{"formula": "Tl2CaO2", "sg": "R-3m", "case": "at 300 K", "xc": "r2SCAN+rVV10", "lattice thermal conductivity κ_L in the a direction [W m-1 K-1]": 5.5, "κ_lat (b axis) [W m-1 K-1]": 5.5, "κ_L along c [W m-1 K-1]": 0.98}
{"formula": "Ba2Nb2O7", "sg": "C2/m", "case": "at 300 K", "xc": "r²SCAN", "lattice thermal conductivity κ_L in the a direction [W m-1 K-1]": 2.6, "κ_lat (b axis) [W m-1 K-1]": 1.5, "κ_L along c [W m-1 K-1]": 1.8}